Simulation summary

With DFT (r2SCAN), we obtain for an O vacancy with added F near the interface of amorphous ZrO2 on amorphous Al2O3 (0.9 Å into the amorphous Al2O3 from interface 1) (remark: one site in one model; includes a wider rearrangement of the stack; not checked against measurements) a binding energy of F relative to interstitial F at 5.5 Å into the amorphous Al2O3, positive for bound, EF at the a-ZrO2 CBM of 0.74 eV.